Crystal; Space group; Case; Functional; Result
Ag3Al5; Pmmm, #47; at the lattice parameters of Ag3Sn5; optB88-vdW; density of states within about 0.2 eV of the Fermi level 0.454 states/eV per atom
AuIn2; Fm-3m; +1.5% uniaxial strain along [111]; DFT (LDA); "density of states within about 0.2 eV of the Fermi level 0.345 states/eV per atom; mean Fermi velocity 11.58 10⁵ m/s"
ordered Hf0.2Ti0.8N; Immm, #71; ε_[010] = +0.5%, uniaxial; DFT (r2SCAN); "density of states within about 0.2 eV of the Fermi level 0.402 states/eV per atom; energy relative to the unstrained cell 0.439 meV/atom; uniaxial stress, positive in tension 2.731 GPa"
MgPt5P; P4/mmm, #123; -; DFT-PBEsol; density of states within about 0.2 eV of the Fermi level 0.429 states/eV per atom
Nb4CrCuB4; P4/m; -; r2SCAN+rVV10; density of states within about 0.2 eV of the Fermi level 0.228 states/eV per atom
Cd2SnSe3; P-3m1, #164; -; WC; density of states within about 0.2 eV of the Fermi level 0.121 states/eV per atom
Y3Sb2Te; P-3m1, #164; -; DFT (r2SCAN); "density of states within about 0.2 eV of the Fermi level 0.294 states/eV per atom; shear modulus (Hill average) 39.03 GPa; Young's modulus (Hill average) 97.04 GPa; elastic constant C11 112.9 GPa; elastic constant C12 32.57 GPa; elastic constant C13 44.70 GPa"
Ti6Cd2P; P-62m; -; WC; density of states within about 0.2 eV of the Fermi level 1.452 states/eV per atom